Computed values

HSE06 gives Cu2ZnGeS3Te (P1) (at 6 GPa) an a-axis lattice constant of 6.563 Å, a b-axis lattice constant of 6.610 Å, a c-axis length of 7.566 Å, a density of 5.270 g cm⁻³, an average nearest-neighbor distance of 2.274 Å and a shortest center-to-vertex distance in the Cu coordination polyhedron of 2.210 Å.
LDA predicts that NaAg3SnTe4 (P-43m) (remark: doubtful: it includes the strain energy of another functional's geometry) has an E_form of 0.00 eV/atom.